harmonic transition-state theory on RPBE//rev-vdW-DF2 gives the reaction Si3H8* → SiH3SiHSiH3* + H* on Ni-terminated δ-Ni2Si(100) (axes b < a < c) precovered with 2.9 PF3 per nm² (1.05 nm² cell) (remark: the layer rearranges into a higher form than its reference, and a lower one may exist; an adsorbate has partly split) a log10 of the reverse rate constant in s⁻¹ at 300 °C, per site at unit coverages of 9.9.
harmonic transition-state theory on RPBE//rev-vdW-DF2 gives breakdown of Mo(CH<sub>2</sub>CHCH<sub>2</sub>)(CO)<sub>2</sub> already adsorbed on molybdenum (111) into Mo(CH<sub>2</sub>CHCH<sub>2</sub>)(CO)* and CO* (remark: a lower minimum than the products' lies just after the saddle) a log10 of the reverse rate constant in s⁻¹ at 300 °C, per site at unit coverages of 11.1.